DFT results

Calculations on the (001) face of sodium hafnate (Na2HfO3) (C2/m) with r²SCAN+rVV10 yield an E_surf of 1.21 J/m2.

Calculations on the RuBe8Ge7P16 (001) surface (P-4) with DFT-r2SCAN (remark: may be polar) yield an E_surf of 1.39 J/m2.

Calculations on the BaSrMgMoO6 (100) surface (F-43m) with DFT-r2SCAN yield an E_surf of 1.18 J/m2.

With DFT-r2SCAN, we obtain for the (101) surface of Ba2HfSnO6 (P4/mmm) an E_surf of 1.32 J/m2.

Calculations on the La2Ni7Al3 (001) surface (P2/m) (spin-paired calculation) with DFT-r2SCAN yield an E_surf of 1.35 J/m2.

With DFT-r2SCAN, we obtain for the (11-20) surface of Sc2HfWReOs3 (R3m) an E_surf of 2.77 J/m2.

Calculations on the LaOsIrB2 (101) surface (Fdd2) with DFT-r2SCAN yield an E_surf of 1.94 J/m2.

With r²SCAN+rVV10, we obtain for the (10-11) face of ZnH(OH) (P3m1) an E_surf of 0.43 J/m2.

Calculations on the Mg3SeS2 (130) surface (Immm) with r²SCAN+rVV10 yield an E_surf of 0.58 J/m2.

With r²SCAN+rVV10, we obtain for the (10-2) surface of K5In(CN2)3 (P1) (remark: may be polar) an E_surf of 0.32 J/m2.

Calculations on the (11-20) surface of Sr4ZrIr2O9 (P321) with DFT-r2SCAN yield an E_surf of 0.85 J/m2.

With DFT-r2SCAN, we obtain for the (12-1) face of barium pentatitanate (BaTi5O11) (P21/c) an E_surf of 0.96 J/m2.

Calculations on the In2TeO5 (013) surface (Pnma) with DFT-r2SCAN yield an E_surf of 0.43 J/m2.

Calculations on the (110) surface of TiVSb4 (P4/mcc) with DFT-r2SCAN yield an E_surf of 0.65 J/m2.

With r²SCAN+rVV10, we obtain for the Zr15Ag2Hg2Sb (01-12) surface (R-3c) an E_surf of 1.97 J/m2.

Calculations on the Cu2InGaS4 (101) surface (I-4) with r²SCAN+rVV10 yield an E_surf of 0.69 J/m2.

Calculations on the (011) face of calcium pyroarsenate (Ca2As2O7) (C2/c) with DFT-r2SCAN yield an E_surf of 0.76 J/m2.

With DFT-r2SCAN, we obtain for the (0001) surface of TlAl2S3 (P-3m1) (another cut) an E_surf of 0.03 J/m2.

With DFT-r2SCAN, we obtain for the Mg2InSbN4 (010) surface (Pmn21) an E_surf of 1.21 J/m2.

Calculations on the SrRu2O4 (201) surface (P21/m) with DFT-r2SCAN yield an E_surf of 1.09 J/m2.

Calculations on the Cd30SnSe21S11 (100) surface (Cm) with r²SCAN+rVV10 (remark: may be polar) yield an E_surf of 0.54 J/m2.

Calculations on the SrCoGa6 (112) surface (P4/mmm) (spin-paired calculation) with DFT-r2SCAN yield an E_surf of 1.04 J/m2.

With DFT-r2SCAN, we obtain for the (0001) surface of Ni4Al7Se2 (R-3m) (no spin) an E_surf of 0.04 J/m2.

Calculations on the (110) surface of ZrPd6Sn (Fm-3m) with DFT-r2SCAN yield an E_surf of 1.74 J/m2.